crystal  symmetry  theory  cell volume per atom [A^3/atom]
tetragonal silver lutetium sulfide (AgLuS₂)  I4₁md  r2SCAN  21.0